Simulation summary

BaPt in R-3m by PET-OMat-S (machine-learned potential) → c11 55.67 GPa, c12 23.62 GPa, c13 -0.21 GPa, c33 -0.34 GPa, c44 -0.18 GPa
Zn3LaAl8 in P3m1, #156 by MACE-MPA-0 (machine-learned potential) (remark: without LO-TO splitting) → highest Γ-point phonon frequency 407 cm⁻¹
Ca2AuAg in P4/mmm, #123 by LAK → mean density of states in a window of roughly ±0.2 eV centred on EF 0.710 states/eV per atom, average electron speed at the Fermi level 6.090 10⁵ m/s
SrPdF6 in Fm-3m, #225, +3% biaxial strain in the (001) plane by r2SCAN → V/N 21.0 Å3/atom
YScInN3 in Imm2, -0.5% biaxial strain in the (001) plane by RS-DDH → calculated band-gap energy 2.01 eV
CaLa in P-6m2, #187 by LDA → mean density of states in a window of roughly ±0.2 eV centred on EF 1.445 states/eV per atom, average electron speed at the Fermi level 2.594 10⁵ m/s
Ti4MoCo3 in P4/mmm, #123 by HSE06 → enthalpy of formation -0.09 eV per atom
LiSi2P3 in Imm2, #44, +2.25% shear strain between [001] and [100] by HSE06 → lowest zone-center optical phonon frequency (negative if imaginary) 103.6 cm⁻¹
zincblende cadmium selenide, -3% biaxial strain in the (111) plane by SevenNet-0 (machine-learned potential) → E_strained − E_unstrained 12.31 meV per atom, mean in-plane stress (negative in compression) -2.243 GPa
TiGaSi in Cmcm, #63, at 6 GPa by r2SCAN → V/N 14.3 Å3/atom
BeLiVO4 in I-4, #82, +1.5% biaxial strain in the (100) plane by SevenNet-0 (machine-learned potential) → V/N 11.9 Å3/atom
In3AlP3As in Amm2, -2.4% biaxial strain in the (010) plane by r2SCAN → calculated band-gap energy 1.38 eV